Simulation summary

compound & symmetry & functional & result \\
\hline
HfZrSiGeO$_8$ & #119 & SevenNet-0 (machine-learned potential) & shear modulus (VRH average) 84.75 GPa; VRH Young's modulus 222.6 GPa; elastic stiffness c11 351.1 GPa; elastic stiffness c12 77.15 GPa; elastic stiffness c13 131.4 GPa; elastic stiffness c33 423.6 GPa \\
Nb4InC2Bi & P-6m2 & MACE-MPA-0 (machine-learned potential) & shear modulus (VRH average) 62.27 GPa; VRH Young's modulus 164.1 GPa; elastic stiffness c11 233.9 GPa; elastic stiffness c12 101.9 GPa; elastic stiffness c13 106.9 GPa; elastic stiffness c33 249.0 GPa \\
V$_6$CrOs$_5$ & #71 & PET-OMat-S (machine-learned potential) & shear modulus (VRH average) 120.4 GPa; VRH Young's modulus 314.5 GPa; largest normal-mode wavenumber at the simulation cell's Brillouin-zone center 304.1 cm-1; ν$_{VRH}$ 0.306; polycrystalline longitudinal sound velocity 5.678 km s⁻¹; shear sound speed (polycrystalline) 3.002 km s⁻¹ \\
Rb$_6$AsBi & #187 & MACE-MPA-0 (machine-learned potential) & shear modulus (VRH average) 3.26 GPa; VRH Young's modulus 8.81 GPa; elastic stiffness c11 14.91 GPa; elastic stiffness c12 11.33 GPa; elastic stiffness c13 4.32 GPa; elastic stiffness c33 20.04 GPa \\
InGaSb$_2$ & #156 & GGA-PBEsol & shear modulus (VRH average) 23.87 GPa; VRH Young's modulus 61.04 GPa; elastic stiffness c11 79.35 GPa; elastic stiffness c12 31.63 GPa; elastic stiffness c13 23.70 GPa; elastic stiffness c33 97.63 GPa \\
Y$_4$MnRe$_5$Ni$_2$Si$_8$ & #121 & SevenNet-l3i5 (machine-learned potential) & shear modulus (VRH average) 47.50 GPa; VRH Young's modulus 129.1 GPa; largest normal-mode wavenumber at the simulation cell's Brillouin-zone center 442.4 cm-1; alloy formation enthalpy from the P$\bar{4}$m2 parent compounds Y$_2$Mn$_3$NiSi$_4$ and Y$_2$Re$_3$NiSi$_4$ -0.679 meV/atom; ν$_{VRH}$ 0.358; polycrystalline longitudinal sound velocity 5.063 km s⁻¹ \\
CaLaPTe & #160 & SevenNet-0 (machine-learned potential) & shear modulus (VRH average) 25.09 GPa; VRH Young's modulus 64.81 GPa; elastic stiffness c11 84.22 GPa; elastic stiffness c12 34.16 GPa; elastic stiffness c13 37.94 GPa; elastic stiffness c33 78.13 GPa \\
PtAgO$_2$ & #10 & r²SCAN & shear modulus (VRH average) 36.12 GPa; VRH Young's modulus 99.84 GPa; ν$_{VRH}$ 0.382; polycrystalline longitudinal sound velocity 4.308 km s⁻¹; shear sound speed (polycrystalline) 1.882 km s⁻¹; Debye temperature from elastic constants 264.8 K \\
Y$_2$Pd$_5$Ge$_2$ & #123 & MACE-MPA-0 (machine-learned potential) & shear modulus (VRH average) 38.03 GPa; VRH Young's modulus 102.7 GPa; elastic stiffness c11 152.7 GPa; elastic stiffness c12 78.39 GPa; elastic stiffness c13 101.5 GPa; elastic stiffness c33 167.2 GPa \\
V$_4$CrMo$_4$ & #12 & SevenNet-l3i5 (machine-learned potential) & shear modulus (VRH average) 46.25 GPa; VRH Young's modulus 129.9 GPa; largest normal-mode wavenumber at the simulation cell's Brillouin-zone center 257.8 cm-1; alloy formation enthalpy from the C2/m parent compounds V$_4$Mo$_5$ and V$_4$Cr$_5$ 5.892 meV/atom; ν$_{VRH}$ 0.404; polycrystalline longitudinal sound velocity 5.886 km s⁻¹ \\
TiCr5Si2 & P-4m2 & MACE-MPA-0 (machine-learned potential) & shear modulus (VRH average) 121.8 GPa; VRH Young's modulus 308.3 GPa; largest normal-mode wavenumber at the simulation cell's Brillouin-zone center 334.7 cm-1; alloy formation enthalpy from the Pm$\bar{3}$n parent compounds Ti$_3$Si and Cr$_3$Si -21.43 meV/atom; ν$_{VRH}$ 0.266; polycrystalline longitudinal sound velocity 7.782 km s⁻¹ \\
PbSn$_5$Te$_6$ & #12 & GGA-PBEsol & shear modulus (VRH average) 29.87 GPa; VRH Young's modulus 73.84 GPa; ν$_{VRH}$ 0.236; polycrystalline longitudinal sound velocity 3.541 km s⁻¹; shear sound speed (polycrystalline) 2.082 km s⁻¹; Debye temperature from elastic constants 217.6 K \\